{"formula": "Mo2 Ni1 Rh1", "sg": "Pmmn", "case": "biaxially strained by +2.25% in the (001) plane, cell otherwise fixed", "xc": "r²SCAN", "electronic DOS in a window of about ±0.2 eV centered on the Fermi energy [states/eV per atom]": 0.667, "strain-induced change in total energy [meV per atom]": 24.49, "average of the two in-plane principal stresses (tension taken as positive) [GPa]": 12.37}